Calculated properties

| crystal | symmetry | system | method | remark | result |
|---|---|---|---|---|---|
| first transition state in the aqueous cleavage of the Si-Si bond of Si(NH2)3-SiH3 (a cluster model of silicon-rich nitride) by HF2⁻ | - | 3 further explicit waters, etchant at 1 mol/L, associative path; at this point: Si-F forms | ωB97M-V/SMD//B3LYP-D4 | - | Wiberg bond order between the central Si and the leaving Si 0.92; IAO atomic charge at the Si centre 1.36 e; IAO charge q(Si) of the leaving atom 0.35 e; Wiberg bond index of the forming Si–F bond 0.15 |
| diffusion of the interstitial C along the coincidence interface of tetragonal MoSi2(110) with Si-terminated 3C-SiC(111) | - | matched at 4:9 surface cells, rotated by 0.1°, SiC strained by -2% and -2.3% | DFT (PBEsol) | the same calculation in r2SCAN missed its lab check; an idealized interface | segregation energy relative to the same defect in bulk MoSi2 (negative = favourable) -4.04 eV |
| Ru | P6_3/mmc | C-N interstitial pair, 96-site supercell, 2.57 Å apart, sharing 3 host neighbours, C beside 6 Ru, N beside 6 Ru | DFT (r2SCAN) | - | relaxation volume difference ΔΩ_rel (pair minus sum of isolated defects) 0.1 Å^3; maximum displacement d_max of the host atoms 0.19 Å; net Bader charge of carbon -0.81 e; minimum C-Ru distance 1.97 Å; net Bader charge of nitrogen -1.05 e; minimum N-Ru distance 1.92 Å |
| gaseous SiHFClBr | - | name: bromochlorofluorosilane | binary-encounter-Bethe (BEB) theory on G0W0 levels//ωB97X-D3(BJ) | this method missed its lab check | peak total electron-impact ionisation cross-section 11.1 Å² |
| a shorted capacitor of polar (Pca21) ZrO2 (001) between Ti-ended TiB2(0001) electrodes | - | 8 cation planes thick, AlB2-type TiB2 strained to fit the film, abrupt single-domain model, polarization counted from cubic fluorite, planes counted from the interface that the polarization points away from | r2SCAN+rVV10 | not checked against measurements; the film became distorted at an interface | DOS at the Fermi level in cation layer 7 0.096 per eV per cation; DOS at the Fermi level in cation layer 8 0.32 per eV per cation |
| 4H-SiC | P63mc | Cl on C's site next to vanadium (V, which isn't a vacancy) on Si's site, 4H polytype, charge +2, spin 1, on the quasi-cubic site of C and the quasi-cubic site of Si, about C3v symmetry, nucleus: C with 3 Si at 1.84 to 1.85 Å and 1 V at 1.98 Å, 1.98 Å from the atom with the most spin, mean of 3 alike | hybrid DFT (HSE06) | - | carbon-13 contact hyperfine coupling -10.6 MHz; dipolar ¹³C hyperfine coupling constant T (A∥ = a_iso + 2T) 1.66 MHz; spin density integrated over the atom's Voronoi cell 0.002 electrons; local s-channel spin population (PAW-sphere projection) -0.003 electrons; net p-electron spin within the atom's projector augmented-wave sphere -0.014 electrons |
| porous OSG low-k dielectric (SiCOH) with Si:CH3 = 3:2 (represented by Si27C18O45H54) | - | reaction Si-CH3 + H2S → Si-SH + CH4 of one molecule with one Si-CH3 bond, at one 1.84 Å bond picked for a low product, with the attacked Si bonded to 3 O and 1 C, and the leaving C to 3 H and 1 Si at angles of 109°, 111° and 113° to the bond, with the molecule beside it, before it reacts | r2SCAN+rVV10 | the glass is a bond-switching model | Si–C distance (attacked atom to leaving atom) 1.84 Å; distance between the attacked Si and the S of the molecule 4.33 Å; distance between the S of the molecule and the transferred H 1.35 Å; distance between the leaving-group carbon and the transferring hydrogen 3.03 Å |
| zinc-blende BP | F-43m | interstitial K | DFT (r2SCAN) | - | shortest K–B bond length, q = +1 2.33 Å |
| amorphous Ga-Zn-O with Ga:Zn = 1:5 | - | Ga atom (with a share of the trapped electrons; neighbours O at 1.86, 1.90 and 1.91 Å; nearest metal Zn at 2.40 Å; 1.45 Å from the defect) at an O vacancy (charge 0; the missing O was bonded to 1 Ga and 3 Zn; nearest metals Ga at 1.4 Å, Zn at 1.7 Å, Zn at 2.0 Å, Zn at 2.3 Å and Zn at 3.4 Å) | HSE06 ΔSCF on r2SCAN geometries | not checked against measurements; a learned potential made the glass | Ga 2p XPS binding energy shift vs. the mean over Ga atoms in the defect-free film -0.66 eV |
| amorphous In-Zn-O with In:Zn = 2:1 | - | O atom (neighbours Zn at 1.94 Å (which has 4 O), In at 2.09 Å (6 O), In at 2.27 Å (6 O), In at 2.30 Å (6 O)), defect-free, quenched sample 3, 1 eV broadening, energy scale calibrated to ZnO's measured peak | LAK with a full core hole on r2SCAN geometries | not checked against measurements; a learned potential made the glass | O K-edge XANES peak height (absolute cross section, peak 1 of 4) 0.96 Mb; O K-edge absorption cross section at the 2nd of 4 peaks 0.77 Mb; absolute height of the 3rd of 4 oxygen K-edge absorption peaks 0.54 Mb; cross section at the 4th of 4 maxima in the O K-edge XANES 0.34 Mb |
| gaseous InMe2(NEtMe) | - | name: (ethylmethylamido)dimethylindium | binary-encounter-Bethe (BEB) theory on G0W0 levels//ωB97X-D3(BJ) | not checked against measurements | total electron impact ionisation cross-section at 8 eV 0.0588 Å²; total electron impact ionisation cross-section at 10 eV 0.555 Å²; total electron impact ionisation cross-section at 12 eV 1.47 Å²; total electron impact ionisation cross-section at 15 eV 3.81 Å²; total electron impact ionisation cross-section at 20 eV 8.93 Å²; total electron impact ionisation cross-section at 30 eV 16.2 Å² |
| amorphous InGaZnO4 (cooled at 3 K/ps) | - | O atom (of those within 4 Å) whose 1s level changes most at an O vacancy holding two H (charge 0) | HSE06 on r2SCAN geometries | such values missed their lab check; a learned potential made the glass; some sites include a lasting rearrangement of the glass | mean magnitude of the ¹⁷O quadrupolar coupling constant C_Q over 8 sites 4.67 MHz; ¹⁷O C_Q magnitude (min of 8 sites) 2.33 MHz; 8-site maximum of the magnitude of C_Q = eQV_zz/h for O-17 6.44 MHz; 1σ scatter of absolute ¹⁷O C_Q values over 8 sites 1.61 MHz |
| BN | - | struck N lattice atom, hexagonal BN structure, bonded to 3 B, 192-atom cell at 0 K, at r2SCAN+rVV10's lattice, kicked along [0.16 -1 0.84 0.47], 60° from pointing at a bonded neighbour, on a line that passes 1.0 Å from the N atom 4.2 Å ahead | r2SCAN molecular dynamics | not checked against measurements | excess energy of the relaxed damaged cell over the undamaged cell following a recoil of 24.8 eV 10.91 eV |
| Rh | Fm-3m | adsorbed atomic Cl on the (111) surface, unreconstructed, with the B step (close-packed, with a triangular microfacet), on the vicinal (332) surface with terraces 12.3 Å wide, one Cl per 8.0 Å of step, with Cl at the step, in an hcp hollow, bonded to 1 Rh of the step's edge and 2 Rh of the terrace | DFT (PBEsol) | - | vertical distance above the unrelaxed step edge 1.80 Å; Δx from the unrelaxed step edge (+x towards the lower terrace) -1.50 Å; minimum Cl-Rh distance 2.38 Å |
| α-cristobalite SiO2(101) with 4.9 single silanols per nm² | - | band of the O-H stretch of hydrogen-bonded OH bonded to Hf (mixed with the O-H stretch of weakly hydrogen-bonded OH bonded to Si; one mode per cell) at the reacting site after the step O-HfBr3* + H2O → O-HfBr2(OH)* + HBr (earlier: HfBr4 binds at O-H and loses Br as HBr), 1.6 nm² cell | r2SCAN+rVV10 | such values missed their lab check in r2SCAN+rVV10; the product may have lower forms | ν̃_harm 3640 cm⁻¹; harmonic wavenumber with deuterium substituted for hydrogen 2654 cm⁻¹ |
| Si_Ga defect near the interface of Si3N4 with the polar faces of GaN | - | 0.8 Å into the GaN from interface 1, the Ga face, (0001), of GaN against Si3N4 | HISS | one site in one model; one charge is only metastable; the same calculation in HSE06 missed its lab check | thermodynamic charge transition level ε(+1/0) referenced to the GaN valence band maximum 4.12 eV; thermodynamic charge transition level ε(0/-1) referenced to the GaN valence band maximum 4.35 eV |
| trisilylamine adsorbed on Ge(100)-(2×1), with one OH and one H on each dimer, and every OH on the same side of the row | - | coverage 0.78 per nm², reacted: split into Si3NOH9 (with OH from the surface, unbound) and H (on Ge), 1 Si-H bond opened | RPBE-D3//r2SCAN+rVV10 | not checked against measurements; other products may be lower | adsorption energy with surface reaction, referenced to the gas-phase molecule (exothermic negative) -1.35 eV |
| gas-phase dissociation SbH2(OSiMe3)⁺ (in loosely held pieces) → SbH(OSiMe3) + H⁺ | - | - | ωB97M-V//ωB97X-D3(BJ) | not checked against measurements | dissociation energy at 0 K 7.85 eV |
| the reaction Ni(CH2CHCH2)2(g) + 3 N2H4(g) → Ni(s) + 6 HCN(g) + 8 H2(g) | - | - | ωB97M(2) with measured sublimation enthalpies | the same calculation in ωB97M-V missed its lab check | reaction enthalpy ΔH at T = 298 K 4.60 eV |
| CH3C(CH2)OH adspecies on the Al termination of NiAl(100) | - | - | r2SCAN+rVV10//rev-vdW-DF2 | the same calculation in rev-vdW-DF2 missed its lab check | ΔE_ads (negative for stable adsorption) -2.52 eV; ΔEf (vs. CH4(g), H2O(g), H2(g)) 1.20 eV |
| (001)-oriented CuCl2 surface | - | reaction Cu* + 2 Cl* + 2 PEt3(g) → Cu vacancy + CuCl2(PEt3)2(g) at a top Cu atom (originally bonded to 4 Cl), 1.67 nm² cell | r2SCAN+rVV10 | not checked against measurements; a lower magnetic state may exist | energy of the overall reaction per atom removed 0.31 eV |
| Si (Fd-3m) with N on 0.463% of the Si sites (2.3×10²⁰ cm⁻³) | - | periodic array of neutral dopants, at the undoped r2SCAN lattice, site symmetry 3m, no spin-orbit coupling | LAK on r2SCAN geometries | not checked against measurements; another form is close in energy, and other methods may prefer it; one dopant per cell can't show mixed charge states | ratio of free-carrier concentration in the host bands to dopant concentration 0.00 |
| sphalerite-type CdTe | - | substitutional P impurity at the Te site next to a substitutional P impurity at the Te site, charge +2, C1 symmetry, local vibrational mode: the highest of 7 found about its light atoms, shared by the defect's P and P | DFT (r2SCAN) | - | ν_harm 425 cm⁻¹; harmonic wavenumber for a supercell of 64 lattice sites with single-k-point sampling 427 cm⁻¹ |
| Mg-substituted SiGe (F-43m, 1.56% Mg occupancy on the Si site, 3.7×10²⁰ cm⁻³) | - | ordered alloy, periodic array of neutral dopants, at the undoped r2SCAN lattice, site symmetry -43m | DFT (r2SCAN) | not checked against measurements | average Mg nearest-neighbor distance 2.532 Å; Mg off-centering distance 0.00 Å; net magnetic moment per dopant 0.16 μB; average nearest-neighbor distance of the replaced atom in the undoped crystal 2.402 Å |
| α-Al2O3 | R-3c | Ca on Al's site, charge +2, spin 3/2, about C3 symmetry, nucleus: Al with 6 O at 1.85 to 1.97 Å, 1.88 Å from the atom with the most spin, mean of 3 alike | hybrid DFT (HSE06) | the ground state is unsure | ²⁷Al CQ -1.14 MHz; asymmetry of the EFG tensor 0.80; spin density integrated over the atom's Voronoi cell -0.004 electrons; local s-channel spin population (PAW-sphere projection) -0.001 electrons; net p-electron spin within the atom's projector augmented-wave sphere -0.002 electrons; d-orbital spin population in the atom's PAW sphere -0.001 electrons |
| bilayer of GaSe-type GaInSe2 (Se-Ga-In-Se from the bottom) midway between AbbA BaaB and AbbA CbbC stacking | - | sites lettered from the bottom, anions in capitals | optB86b-vdW | not checked against measurements | electrostatic potential step Δφ across the slab (vacuum above minus below) -393.4 mV |
| gas-phase oxidative addition Ru(cymene) + HBr → RuH(cymene)Br | - | cymene: p-cymene | ωB97M-V//ωB97X-D3(BJ) (ωB97X-V for some structures) | this method missed its lab check on transition metals' reaction enthalpies | enthalpy of reaction at 298 K -258.2 kJ/mol; ΔGr at 1 bar and 100 °C -197.6 kJ/mol; ΔGr at 1 bar and 200 °C -180.7 kJ/mol; ΔGr at 1 bar and 300 °C -163.7 kJ/mol; ΔGr at 1 bar and 400 °C -146.7 kJ/mol |
| layered hexagonal (held flat) AlN with Zr on 6.25% of the cation sites and compensating vacancies on 2.08% of the cation sites | - | clamped to the wurtzite phase's (0001) plane at +1% biaxial strain, one quasi-random Al44Zr3N48 cell | DFT-LDA | the same calculation in HSE06 missed its lab check | calculated Eg (counting any defect levels) 2.39 eV |
| ordered Hf0.5Zr0.5O2 | Pc | substitutional S impurity at the O site, polar orthorhombic phase, Hf and Zr in alternate (001) planes, charge -1, spin 1/2, on the O site with 1 Hf and 2 Zr at a mean 2.11 Å, about C1 symmetry, nucleus: Hf with 7 O at 2.03 to 2.27 Å, 3.42 Å from the atom with the most spin | hybrid DFT (HSE06) | - | spin density integrated over the atom's Voronoi cell 0.009 electrons; d-orbital spin population in the atom's PAW sphere 0.009 electrons |
| Ru(CO) adsorbed on an aluminum-terminated RuAl(100) slab precovered with 16.7 oxygen atoms per nm² | - | 1.07 nm² cell | optB88-vdW//rev-vdW-DF2 | the same calculation in rev-vdW-DF2 missed its lab check on clean surfaces; the surface itself rearranges; the layer rearranges into a lower form than its reference; the layer has a lower arrangement that the search missed | E_f (vs. Ru(s), CH4(g), H2O(g), H2(g)) 2.95 eV |
| H/Si(111) at 1 ML on top Si sites with 7.8 H atoms per nm² swapped for Cl | - | one impact of a neutral 25 eV Ar atom, incident along the normal, on a line that passes 1.72 Å from Cl 2.1 Å above the top and 1.72 Å from Si at the top, slab at 0 K | r2SCAN molecular dynamics | not checked against measurements; one trajectory, not a mean | relaxed retained-Ar depth below the host's top atom, negative above it 1.5 Å; distance from the Ar that stays to the nearest Si atom (after relaxing) 2.53 Å; count of broken slab bonds among the remaining atoms after relaxation 0.00 |
| β-Si3N4(0001) slab capped with 6.0 OH/nm² and 6.0 NH/nm² | - | etch step (*N)Si(OH)3 + H2O(g) + H2O(g) → *NH + H2O(g) + Si(OH)4(g) (H2O breaking the last Si-N back bond, with a second H2O as the proton's relay; once the site has reacted with 2 H2O), 1.50 nm² cell | HSE06-D3(BJ)//r2SCAN+rVV10 with a CCSD(T) cluster correction | not checked against measurements; the reference surface relaxed to a lower form; the surface is metastable, as it has a lower form | combined adsorption energy E_ads of both molecules in the pre-reaction complex (negative if favourable) -1.07 eV; relative energy of the separated products (separated reactants = 0) 0.01 eV; ΔE_rxn from isolated reactants to adsorbed products (before desorption) -1.43 eV; energy cost of releasing both volatile products from the surface into the gas phase 1.44 eV |